DFT results

niobium tungsten chromium nitride NbWCr2N2 [P4mm, tetragonal] | DFT (PBE) | formation energy: -0.5 eV per atom
MoSeTe [P63mc] | MACE-MPA-0+D3(BJ) (machine-learned potential) | formation energy: -0.5 eV per atom
hafnium zirconium titanium sulfide Hf2ZrTiS8 [P2/m, monoclinic] | r²SCAN+D3(BJ) | formation energy: -1.8 eV per atom
strontium hafnium titanium oxide Sr2HfTiO6 [Fm-3m, cubic] | PW91 | formation energy: -3.3 eV per atom
InGa3SbAs3 [Amm2, orthorhombic] | DFT (PBE) | formation energy: -0.2 eV per atom
PbZnSSe [P3m1, trigonal] | DFT (PBEsol) (remark: doubtful: it includes the strain energy of another functional's geometry) | formation energy: -0.5 eV per atom
barium lead vanadium selenide BaPbV2Se6 [P-6m2, hexagonal] | PW91 (remark: doubtful: it includes the strain energy of another functional's geometry) | formation energy: -0.8 eV per atom
NaLiH8N6C6O8 [P1] | PBE+D3(BJ) | formation energy: -0.9 eV per atom
Al2In2P3As [Amm2, orthorhombic] | PBE+D3 (remark: doubtful: it includes the strain energy of another functional's geometry) | formation energy: -0.4 eV per atom
CdSnPbCl6 [P312] | PET-OMat-S (machine-learned potential) | formation energy: -1.2 eV per atom
LiH2N [Fddd, orthorhombic] | PET-OMAD-S (machine-learned potential) | formation energy: -0.6 eV per atom [experiment: LiH2N (I-4): formation enthalpy = -179.6 kJ/mol]
SrCaBr2Cl2 [R3m, rhombohedral] | DFT (PBE) | formation energy: -2.3 eV per atom
HfZrGe2S2 [P4mm, tetragonal] | DFT (PBE) | formation energy: -1.1 eV per atom
indium scandium nitride InSc2N3 [Immm, orthorhombic] | PET-MAD-S 1.6+D3(BJ) (machine-learned potential) | formation energy: -1.5 eV per atom
AgO4I [I41/a, tetragonal] | SevenNet-0 (machine-learned potential) | formation energy: -0.2 eV per atom
2H-WTe2 [P63/mmc], sheet, 1 layer | MACE-MPA-0 (machine-learned potential) (remark: doubtful: it includes the strain energy of another functional's geometry) | formation energy: -0.1 eV per atom
Sn2GeSi [P3m1] | r2SCAN meta-GGA | formation energy: 0.2 eV per atom
copper aluminum titanium oxide CuAlTi2O6 [R3, rhombohedral] | DFT-LDA | formation energy: -3.0 eV per atom
titanium tin selenide TiSnSe4 [P21/m, monoclinic], sheet, layer count 1 | DFT-LDA | formation energy: -0.7 eV per atom
thallium indium iodide Tl5InI6, sheet | DFT (PBE) | formation energy: -0.7 eV per atom
NbWGe2Si2 [C2/m, monoclinic] | r²SCAN+rVV10 (remark: doubtful: it includes the strain energy of another functional's geometry) | formation energy: -0.2 eV per atom
scandium zirconium oxide Sc4Zr3O12 [R-3, rhombohedral] | r2SCAN meta-GGA (remark: doubtful: it includes the strain energy of another functional's geometry) | formation energy: -3.8 eV per atom
CaMg5Te6 [Cm] | MS2 (remark: doubtful: it includes the strain energy of another functional's geometry) | formation energy: -1.0 eV per atom
yttrium scandium indium nitride YScIn2N4 [R3m, rhombohedral] | PET-OMat-S (machine-learned potential) | formation energy: -0.8 eV per atom